{"formula": "tetragonal Ag2MgSe4Sn", "sg": "No. 82", "case": "Sn-site Bi, 1 of 4 replaced", "xc": "HSE06 hybrid DFT", "remark": "doubtful: it includes the strain energy of another functional's geometry", "substitution energy E_sub [eV]": 1.48}
{"formula": "monoclinic CoNb2Si2", "sg": "No. 12", "case": "Co-site Pt, 1 of 6 replaced", "xc": "HSE06 hybrid DFT", "remark": "doubtful: it includes the strain energy of another functional's geometry", "substitution energy E_sub [eV]": -0.60}
{"formula": "Pd2AgZn", "sg": "Fm-3m", "case": "Pt substituting for Pd, 1 in 16", "xc": "r2SCAN meta-GGA", "substitution energy E_sub [eV]": 0.14}
{"formula": "orthorhombic Cs2ZrO3 (caesium zirconate)", "sg": "No. 63", "case": "Zr-site Sc, 1 of 6 replaced", "xc": "r2SCAN+D3(BJ)", "substitution energy E_sub [eV]": 2.97}
{"formula": "4H-silicon carbide", "case": "C-site Cl (site 1 of 2), 1 of 16 replaced", "xc": "r2SCAN meta-GGA", "substitution energy E_sub [eV]": 5.15}
{"formula": "ω-tungsten diboride", "case": "W-site Ni, 1 of 16 replaced", "xc": "HSE06 hybrid DFT", "remark": "doubtful: it includes the strain energy of another functional's geometry", "substitution energy E_sub [eV]": 1.13}
{"formula": "chalcopyrite CdSnAs2", "sg": "I-42d", "case": "Se substituting for Cd, 1 in 8", "xc": "DFT (PBEsol)", "remark": "doubtful", "substitution energy E_sub [eV]": 1.56}
{"formula": "trigonal Au2Ba3P4Zn2", "sg": "No. 164", "case": "Zn-site Hg, 1 of 8 replaced", "xc": "r2SCAN+rVV10", "substitution energy E_sub [eV]": 0.64}
{"formula": "orthorhombic MgO6W2", "sg": "No. 31", "case": "Mg-site Sr, 1 of 4 replaced", "xc": "DFT (PBEsol)", "remark": "doubtful: this method may have relaxed the cell to another structure than the given one", "substitution energy E_sub [eV]": -1.34}
{"formula": "monoclinic Hf3O8Ti", "sg": "No. 6", "case": "Hf-site La (site 3 of 3), 1 of 12 replaced", "xc": "HSE06 hybrid DFT", "remark": "doubtful: two programs disagree under PBEsol", "substitution energy E_sub [eV]": 3.14}
{"formula": "orthorhombic KCdCl3 (potassium cadmium trichloride)", "sg": "No. 74", "case": "Cl-site S (4-fold site), 1 of 18 replaced", "xc": "MACE-MPA-0 (machine-learned potential)", "substitution energy E_sub [eV]": 2.39}
{"formula": "B11 AgTi", "case": "Ag-site Co, 1 of 16 replaced", "xc": "r2SCAN+rVV10", "remark": "doubtful: it includes the strain energy of another functional's geometry", "substitution energy E_sub [eV]": 0.93}
{"formula": "rhombohedral Al3Hf2Rh", "sg": "No. 166", "case": "Rh-site Fe, 1 of 4 replaced", "xc": "HSE06 hybrid DFT", "substitution energy E_sub [eV]": 2.08}
{"formula": "hexagonal AsCrTi", "sg": "No. 189", "case": "As-site Al (next to 6 Cr and 3 Ti), 1 of 9 replaced", "xc": "HSE06 hybrid DFT", "remark": "doubtful: it includes the strain energy of another functional's geometry", "substitution energy E_sub [eV]": -0.92}
{"formula": "NiAg8", "sg": "I4/mmm", "case": "Pt substituting for Ag (next to 10 Ag and 2 Ni), 1 in 24", "xc": "PET-OMAD-S (machine-learned potential)", "substitution energy E_sub [eV]": -0.10}
{"formula": "PdZnF6", "sg": "R-3", "case": "Ga substituting for Zn, 1 in 4", "xc": "MACE-MPA-0 (machine-learned potential)", "substitution energy E_sub [eV]": -1.68}
{"formula": "thortveitite (scandium disilicate)", "case": "Sc-site Re, 1 of 8 replaced", "xc": "r2SCAN+rVV10", "substitution energy E_sub [eV]": 9.03}
{"formula": "rhombohedral AgInSc4Zn2", "sg": "No. 166", "case": "Zn-site Mg, 1 of 8 replaced", "xc": "TM", "remark": "doubtful: it includes the strain energy of another functional's geometry", "substitution energy E_sub [eV]": 0.51}
{"formula": "anti-ThCr2Si2-type BiLa2O2", "case": "Bi-site Nb, 1 of 5 replaced", "xc": "r2SCAN meta-GGA", "substitution energy E_sub [eV]": 4.85}
{"formula": "monoclinic CuTeY2", "sg": "No. 11", "case": "Cu-site Cd, 1 of 8 replaced", "xc": "DFT (PBEsol)", "substitution energy E_sub [eV]": -0.10}
{"formula": "δ-Al3Pd2", "sg": "No. 164", "case": "Pd-site Nb, 1 of 18 replaced", "xc": "DFT (PBEsol)", "substitution energy E_sub [eV]": 3.65}
{"formula": "trigonal NbS (niobium monosulfide)", "sg": "No. 156", "case": "Nb-site Cr, 1 of 18 replaced", "xc": "r2SCAN meta-GGA", "substitution energy E_sub [eV]": 0.68}
{"formula": "orthorhombic Pd2Ta", "sg": "No. 71", "case": "Pd-site As, 1 of 18 replaced", "xc": "OFR2", "remark": "doubtful: it includes the strain energy of another functional's geometry", "substitution energy E_sub [eV]": 0.65}
{"formula": "monoclinic Ir3Ru3W2", "sg": "No. 6", "case": "Ir-site Ag (site 3 of 3), 1 of 12 replaced", "xc": "DFT (PBEsol)", "substitution energy E_sub [eV]": 2.20}
{"formula": "tetragonal LaN2Rh2Sr", "sg": "No. 115", "case": "N-site C, 1 of 8 replaced", "xc": "HSE06 hybrid DFT", "remark": "doubtful", "substitution energy E_sub [eV]": 1.10}
{"formula": "hexagonal MoSe8Ta2W", "sg": "No. 187", "case": "Se-site Cl (site 2 of 4), 1 of 32 replaced", "xc": "r2SCAN meta-GGA", "remark": "doubtful: it includes the strain energy of another functional's geometry", "substitution energy E_sub [eV]": 0.63}
{"formula": "stannite Cu2SiTe4Zn", "sg": "No. 121", "case": "Zn-site Pt, 1 of 4 replaced", "xc": "r2SCAN meta-GGA", "remark": "doubtful", "substitution energy E_sub [eV]": 1.16}
{"formula": "cubic InNi4Pd", "sg": "No. 216", "case": "In-site Al, 1 of 4 replaced", "xc": "r2SCAN+SOC", "substitution energy E_sub [eV]": -0.58}
{"formula": "orthorhombic Ca2InZn7", "sg": "No. 21", "case": "Zn-site Cd (site 3 of 5), 1 of 21 replaced", "xc": "r2SCAN+D3(BJ)", "substitution energy E_sub [eV]": -0.02}
{"formula": "fluorite-type PtSn2", "case": "Pt-site Ta, 1 of 8 replaced", "xc": "HSE06 hybrid DFT", "remark": "doubtful", "substitution energy E_sub [eV]": 3.13}
{"formula": "K2MgH4Cr2O10", "sg": "P-1", "case": "Br substituting for O (site 3 of 5), 1 in 20", "xc": "r2SCAN meta-GGA", "remark": "doubtful: it includes the strain energy of another functional's geometry", "substitution energy E_sub [eV]": 2.02}
{"formula": "MgLaCuZn", "sg": "F-43m", "case": "Au substituting for Mg, 1 in 8", "xc": "N12", "remark": "doubtful: it includes the strain energy of another functional's geometry", "substitution energy E_sub [eV]": -0.25}